DFT results

At the rVV10 level, SnGe$_2$Sb$_6$S$_3$Te$_9$ (Cm, #8) shows a formation energy of -0.20 eV atom⁻¹.
According to DFT (PBEsol), In2Ga3AlAs6 (Cm) has a formation energy of -0.26 eV atom⁻¹.